Al2O3 on the cation-terminated In0.5Ga0.5As(001) surface, model's 5 In atoms bonded to two As and two O in the In0.5Ga0.5As in a stack | PBEsol on HSE06 geometries (remark: atoms' shifts narrowly missed their lab check; one small model of the interface; the alloy is an ordered stand-in) | mean initial-state In 3d BE shift vs. the mean line inside the In0.5Ga0.5As -0.08 eV | lowest initial-state In 3d BE shift with respect to the average line position in the In0.5Ga0.5As interior -0.22 eV | top of the range of initial-state In 3d core-level shifts referenced to the average line inside the In0.5Ga0.5As 0.10 eV